| Formula | System | Theory | d$_{min}$(Zn_ads···H_surf), nonbonded [Å] |
|---|---|---|---|
| ZnEt2 adsorbed on 4H-SiC(000-1), with one H on each top C atom | 1.02 intact molecules per nm² | r2SCAN+rVV10 | 2.87 |